DFT results

NaAgAl2S4 (C2/m), at 1 GPa | DFT-PBEsol | volume: 17.1 Å³ per atom